Calculated properties

Q: What does r2SCAN on HSE06 geometries give for Ca on Al's site in wurtzite AlN (P63mc) (charge +1, spin 1, about Cs symmetry, nucleus: Al with 4 N at 1.87 to 1.90 Å, 4.54 Å from the atom with the most spin, mean of 2 alike)?
A: The ²⁷Al C$_{Q}$ is -2.39 MHz and the net spin within the atom's Voronoi cell is 0.005 electrons.

Task: estimate the DFT-HSE06 result for a vanadium atom occupying a carbon lattice site in 4H-silicon carbide (P6$_{3}$mc) (2a site, CN = 4 (Si), d$_{avg}$ = 1.89 Å) (remark: less sure for a partly filled d or f shell; the host's gap may be too narrow; this method missed its lab check).
Answer: (2+/3+) CTL above the VBM 0.62 eV, (2+/3+) CTL below the CBM 2.52 eV, (+/2+) CTL above the VBM 1.23 eV, (+/2+) CTL below the CBM 1.90 eV, (0/+) CTL above the VBM 1.81 eV and (0/+) CTL below the CBM 1.33 eV

Q: What does DFT-r2SCAN give for Sn migration by the interstitial mechanism in Ti2CN (I41/amd) (an ordered alloy) (remark: not checked against measurements)?
A: The migration energy in the (001) plane is 2.61 eV, the 3D migration barrier is 2.82 eV and the formation energy of the highest transition state for Sn migration, referenced to bulk Sn is 15.39 eV.

Q: What does DFT-r2SCAN give for a Ga atom (bonded to 4 O; 3.28 Å from the defect) at an O vacancy with one H 2.5 Å away (charge -1; as H on metal; the missing O was bonded to 3 Ga; the metals nearest to the vacant site are Ga at 1.1 Å, Ga at 1.6 Å, Ga at 2.5 Å, Ga at 3.1 Å and Ga at 3.4 Å) in non-crystalline Ga$_{2}$O$_{3}$ (remark: such values missed their lab check; a learned potential made the glass; metals trap two of the electrons)?
A: The C_Q(⁷¹Ga) is 23.2 MHz and the quadrupole asymmetry parameter η is 0.20.

Q: What does DFT-PBEsol give for the band of the symmetric Mo-Si stretch of SiH bonded to three Mo (one mode per cell) at the reacting site after the step SiH3(NiPr2) → SiH3* + NiPr2* on bare molybdenum (110) substrate (1.1 nm² supercell) (remark: the product may have lower forms)?
A: The average length of the stretching bonds is 2.520 Å.

Q: What does DFT-HSE06 give for a Cd$_\text{In}$ center in c-indium oxide (charge +1, spin 1, on the In site with 6 O at a mean 2.19 Å, about C2 symmetry, nucleus: In with 6 O at 2.13 to 2.22 Å, 4.33 Å from the atom with the most spin, mean of 2 alike) (remark: a lower, rearranged state exists)?
A: The ¹¹⁵In nuclear quadrupole coupling constant is -109 MHz, the η is 0.71, the net spin within the atom's Voronoi cell is -0.001 electrons, the spin-up minus spin-down s occupation in the atom's PAW sphere is -0.002 electrons, the net p-electron spin within the atom's projector augmented-wave sphere is -0.001 electrons and the integrated d spin density inside the atomic PAW sphere is 0.002 electrons.

Q: What does ωB97X-D3(BJ) give for the gas-phase ligand-exchange reaction Ti(N(CH$_{3}$)$_{2}$)4 + SiH$_{2}$I$_{2}$ → Ti(N(CH$_{3}$)$_{2}$)3I + SiH$_{2}$IN(CH$_{3}$)$_{2}$?
A: The ΔS‡ for the singlet path at 298 K and a pressure of 1 bar, referenced to separated reactants is -231.4 J/(mol K) and the ZPE contribution to the activation enthalpy ΔH‡ relative to separated reactants, singlet path is 13.8 kJ mol⁻¹.

Task: estimate the PBEsol on r2SCAN geometries result for a Ca$_\text{Si}$ center in RuSi (ruthenium monosilicide) (Pm-3m) (Δμ$_{i}$ ≤ 0 and vacancy E$_{f}$ ≥ 0 as the only bounds on the rich limits, no limits from other compounds) (remark: not checked against measurements; may not be converged with the cell's size).
Answer: heat of solution of bulk calcium at the Ru-rich limit 0.55 eV and heat of solution of bulk calcium at the Si-rich limit 1.47 eV

Q: What does optB88-vdW//rev-vdW-DF2 give for the SiH$_{2}$I$_{2}$* → SiHI$_{2}$* + H* step on Si-terminated t-WSi$_{2}$(112) at a CH$_{3}$ precoverage of 4.8 nm⁻² (1.24 nm² surface supercell) (remark: not checked against measurements; the surface itself rearranges; the layer rearranges into a higher form than its reference, and a lower one may exist)?
A: The energy of reaction with all species adsorbed separately is -0.18 eV.

Q: What does harmonic transition-state theory on RPBE//rev-vdW-DF2 give for the reaction Pt(CH3)2(cod)* → Pt(CH2)(CH3)(cod)* + H* on Pt(111) (cod: 1,5-cyclooctadiene) (remark: it probably has a faster way to split; the reactant is unbound in this method, so this means little)?
A: The log₁₀ of the forward rate constant k$_{f}$ (s⁻¹) at 200 °C is 4.5, the log₁₀ of the forward rate constant k$_{f}$ (s⁻¹) at 300 °C is 6.0 and the log₁₀ of the forward rate constant k$_{f}$ (s⁻¹) at 400 °C is 7.0.

Task: estimate the optB88-vdW//rev-vdW-DF2 result for the reaction Si$_{2}$Cl$_{6}$* → 2 SiCl$_{3}$* on Si-terminated NbSi$_{2}$(10-12) precovered with 13.7 F per nm² (1.53 nm² surface supercell) (remark: the same calculation in rev-vdW-DF2 missed its lab check on clean surfaces' barriers; the surface itself rearranges; the barrier may be too high, as the path starts above the reactants' lowest state; the layer rearranges into a higher form than its reference, and a lower one may exist; may include a further rebuilding of the surface; no saddle, and the path may rise further).
Answer: peak energy of the proposed reaction pathway with respect to the adsorbed reactant 3.28 eV

Q: What does binary-encounter-Bethe (BEB) theory on G0W0 levels//ωB97X-D3(BJ) give for gaseous InO(OH) (name: hydroxooxoindium) (remark: not checked against measurements)?
A: The Maxwellian electron-impact ionization rate coefficient at T$_{e}$ = 2 eV is 2.5e-16 m³/s, the Maxwellian electron-impact ionization rate coefficient at T$_{e}$ = 3 eV is 1.9e-15 m³/s, the Maxwellian electron-impact ionization rate coefficient at T$_{e}$ = 5 eV is 1.1e-14 m³/s and the Maxwellian electron-impact ionization rate coefficient at T$_{e}$ = 10 eV is 5.5e-14 m³/s.

Task: estimate the HSE06 on r2SCAN+rVV10 geometries result for antipolar orthorhombic (Pbca) ZrO2 with Sc on 12.5% of the cation sites and Mo on 6.25% of the cation sites (stress-free, one quasi-random Zr26Sc4Mo2O64 cell) (remark: not checked against measurements).
Answer: top of the occupied states relative to that of the polar Pca2_1 phase, anion-aligned -0.11 eV and conduction-band offset relative to the polar Pca21 phase (anion-aligned) -0.11 eV

Task: estimate the optB88-vdW on rev-vdW-DF2 geometries result for an ordered monolayer of the carboxylic acid C7HF5O2 (R-COOH → RCOO* + H*, R = pentafluorophenyl, H* on a surface anion) on bare wurtzite ZnO(10-10) (molecular coverage 3.98 nm⁻², 2 per periodic cell) (remark: not checked against measurements).
Answer: energy change per molecule on reaction of the gas with the uncoated surface (negative if energy is released) -2.84 eV

Task: estimate the transition-state theory with Eckart tunneling on r2SCAN-D4//ωB97X-D3(BJ) result for the gas-phase oxidative addition Rh(CH2CHCH2)(CO)2 + SiHCl3 → RhH(CH2CHCH2)(SiCl3)(CO)2 (remark: the same calculation in ωB97M-V missed its lab check on rates; overstated, as the saddle lies below the reactants; may be far slower at low pressure).
Answer: log10 k$_{HPL}$ at 100 °C (k in cm³/molecule/s) -15.3, log10 k$_{HPL}$ at 200 °C (k in cm³/molecule/s) -15.4, log10 k$_{HPL}$ at 300 °C (k in cm³/molecule/s) -15.4 and log10 k$_{HPL}$ at 400 °C (k in cm³/molecule/s) -15.4

Task: estimate the optB88-vdW on rev-vdW-DF2 geometries result for an ordered monolayer of the phosphonic acid C8H19O3P (R-PO(OH)2 → RPO3* + H2, R = octyl) on pristine RuAl(110) (molecular coverage 3.99 nm⁻², 1 per periodic cell) (remark: this kind of calculation missed its lab check; r2SCAN+rVV10's magnetism here may be an artefact; such changes were mostly too negative; noisy by about 0.05 eV).
Answer: change in work function after coating (Δφ) -1.28 eV

Task: estimate the DD-r2SCAN result for a nearest-neighbor Hf$_\text{Al}$–V$_\text{Al}$ pair in α-alumina (R-3c) (most favourable atomic arrangement for each defect charge) (remark: not checked against measurements).
Answer: relaxation volume of the defect with charge 0 12.8 Å^3

Q: What does HISS give for an O vacancy near the interface of monoclinic-phase HfO$_{2}$(001) on an amorphous SiO$_{2}$ layer (2.2 Å into the amorphous SiO2 from interface 1, total charge 0, reaction: among the atoms of Si-Si + NH3, a step that breaks Si-Si and N-H and forms Hf-O, Hf-N, Hf-O, Si-O and Si-H) (remark: one path at one site in one model; a more direct path may be much lower; not checked against measurements)?
A: The E$_{TS}$ relative to neutral site + NH$_{3}$(g) is 0.67 eV.

Q: What does DFT-PBEsol give for an isolated Ru adatom on 2 ML of pseudomorphic Rh on Cu(111) (remark: not checked against measurements; a lower site may have been missed; the adatom is metastable, as it's lower once it enters or rearranges the surface; the adatom is partly embedded, or the surface buckles under it; probably depends on the cell's size; functionals disagree on its spin; the added element's arrangement is assumed)?
A: The hopping diffusion barrier E$_{hop}$ along the lowest-barrier direction is 0.320 eV, the ΔE$_{hop}$, second easiest direction is 0.320 eV and the energy barrier for the exchange mechanism with a surface atom is 0.811 eV.

Q: What does PBEsol on r2SCAN geometries give for a Mg$_\text{i}$ center in TiSi (titanium monosilicide) (Pnma) (remark: not checked against measurements; it pushes an atom of Si off its site)?
A: The Mg defect formation energy (reference: elemental bulk Mg) is 5.55 eV.

Task: estimate the r2SCAN+rVV10 result for the ligand transfer F* + Al(C2H5)3 → C2H5* + AlF(C2H5)2, which hands C2H5 to a top Sc atom (originally bonded to 5 F) on fivefold-coordinated site on ScF$_{3}$(100) (surface unit cell of 1.62 nm²) (remark: this method missed its lab check on barriers; no saddle was found; the product has a lower form).
Answer: activation barrier relative to the adsorbed state 3.35 eV

Task: estimate the B3LYP-D4/C-PCM result for the first TS for hydrolysing the Si-N bond of the SiF$_{3}$-NHBH$_{2}$ cluster, a model of SiBN, in acid with H$_{3}$O⁺ in water (3 further explicit waters, etchant at 1 mol/L, associative path; at this point: Si-O forms).
Answer: d(Si–N) for the bond to the leaving group 1.711 Å, magnitude of the imaginary wavenumber 127 cm⁻¹, d(Si–O) of the forming bond 2.247 Å and angle between the forming bond and the leaving-group bond 83 degrees

Task: estimate the DFT-r2SCAN result for the N interstitial at the coincidence-lattice interface between Si-terminated CoSi$_{2}$(111) and Ru(0001) (Γ = 1/0.86 atoms/nm², 7:13 interface supercell, twisted by 5.2°, Ru lattice strained 2% and 2%) (remark: not checked against measurements; an idealized interface, with no sites tried inside the Ru; the conductor would break within itself first).
Answer: free-surface segregation energy from its most stable form, which pushes one Co off its site into an interstice, in bulk CoSi2 (negative if bound) (solute on the CoSi2 fracture surface) -1.33 eV

Q: What does binary-encounter-Bethe (BEB) theory on G0W0 levels//ωB97X-D3(BJ) give for gaseous NiF (name: nickel monofluoride) (remark: not checked against measurements)?
A: The total electron-impact ionization cross section Q$_{ion}$(70 eV) is 5.74 Å², the total electron-impact ionization cross section Q$_{ion}$(100 eV) is 6.08 Å², the total electron-impact ionization cross section Q$_{ion}$(200 eV) is 5.76 Å², the total electron-impact ionization cross section Q$_{ion}$(500 eV) is 4.08 Å² and the total electron-impact ionization cross section Q$_{ion}$(1000 eV) is 2.70 Å².

Q: What does DFT-r2SCAN give for an O atom (bonded to 1 In and 2 Ga; 3.86 Å from the defect) at an O vacancy with one H 4.3 Å away (charge -1; as H on metal; the missing O was bonded to 1 In and 2 Ga; the metals nearest to the vacant site are Ga at 1.6 Å, Ga at 1.7 Å, In at 1.8 Å, Ga at 2.7 Å and Ga at 4.2 Å) in amorphous InGaO_x (In/Ga = 1/1) (remark: not checked against measurements; a learned potential made the glass; metals trap two of the electrons, and in HSE06 such forms are almost never as stable as charge +1; without the cell's charged background, about 0.2 eV higher per unit of positive charge; with the core hole its sign may differ)?
A: The initial-state O 1s core-level binding energy shift relative to the O average in the defect-free film is -0.31 eV and the change in the atom's initial-state O 1s binding energy on introducing the defect is 0.02 eV.

Q: What does DFT-r2SCAN give for an H interstitial defect near the HfO$_{2}$–GaAs(110) interface (0.0 Å into the GaAs from interface 2, the lower (110) face of GaAs against HfO2, bonded to 1 H at charge +1, bonded to 1 Hf at charge -1) (remark: one site in one model; the defect moves or rebonds away from this site; the same calculation in HSE06 missed its lab check)?
A: The effective U for charge state 0 is -0.65 eV.

Task: estimate the DFT-HSE06 result for a Cl$_\text{i}$ center in cubic gallium arsenide (net charge +1 e) (remark: from a small supercell, whose images affect the defect strongly).
Answer: d(Cl–As) to the closest As atom 2.23 Å, d(Cl–Ga) to the closest Ga atom 2.29 Å, interatomic distance r_Cl–As (2nd nearest As) 2.88 Å and Cl–Ga distance (2nd to 3rd nearest Ga atoms) 3.09 Å

Q: What does harmonic transition-state theory on optB88-vdW//rev-vdW-DF2 give for the reaction IrO(CH2CHCH2)* → Ir(CH2CHCH2)* + O* on Ir(100) (remark: the same calculation in rev-vdW-DF2 missed its lab check on barriers)?
A: The log₁₀ of the forward rate constant k$_{f}$ (s⁻¹) at 200 °C is 5.4, the log₁₀ of the forward rate constant k$_{f}$ (s⁻¹) at 300 °C is 6.7, the log₁₀ of the forward rate constant k$_{f}$ (s⁻¹) at 400 °C is 7.7 and the log10 of the reverse reaction rate per site in s⁻¹ at unit coverages and 300 °C is 6.0.

Q: What does HISS give for near-interface Zn_Si in an a-SiO$_{2}$/a-InGaZnO$_{4}$ stack (1.1 Å into the amorphous SiO2 from interface 1, at a site bonded to 4 O, Fermi level at the VBM of amorphous InGaZnO4, against hcp Zn and Si) (remark: one site in one model; includes a wider rearrangement of the stack; not converged with the cell's size; a hybrid's energy for a metal is a doubtful reference; not checked against measurements)?
A: The E^f (q = 0) is 7.83 eV, the E^f (q = -1) is 9.56 eV and the E^f (q = -2) is 11.37 eV.

Task: estimate the LAK with a full core hole on r2SCAN geometries result for an O atom (of a hydroxyl; neighbours Zn at 1.92 Å (which has 4 O), Zn at 2.07 Å (4 O), Zn at 2.09 Å (4 O); H at 0.997 Å; 1.0 Å from the defect) at interstitial H (charge +1; as a hydroxyl; nearest metals Zn at 2.3 Å, Zn at 2.4 Å, Zn at 2.5 Å, Zn at 2.7 Å and Zn at 3.0 Å) in amorphous GaZnO_x (Ga/Zn = 1/5) (1 eV broadening applied, energy calibrant: measured ZnO peak) (remark: not checked against measurements; a learned potential made the glass).
Answer: σ$_{peak}$ (O K-edge absorption, 1st of 2 peaks) 1.44 Mb and O K-edge XAS peak cross-section (peak 2 of 2) 0.44 Mb

Q: What does r2SCAN+rVV10//rev-vdW-DF2 give for the reaction Al(iPr-amd)I* → AlI* + iPr-amd* on Al-terminated Ni2Al3(10-11) (iPr-amd: N,N'-diisopropylacetamidinate) (remark: this method puts whole depositions too far uphill)?
A: The energy of reaction with all species adsorbed separately is -0.16 eV.

Q: What does r2SCAN-D4/SMD//B3LYP-D4 give for V-O bond breaking by OH⁻(aq) in V$_{2}$O$_{5}$ modeled as a VO(OH)$_{2}$-OVO(OH)$_{2}$ cluster (hydrolysis in 1 M etchant with 3 extra explicit solvent waters) (remark: this method missed its lab check; includes the metal's uptake of water; the metal may hold too few waters; forms with a further bridge, which can be much lower, were left out)?
A: The Gibbs free energy of the product complex relative to the separated reactants at 25 °C is -55.2 kJ mol⁻¹.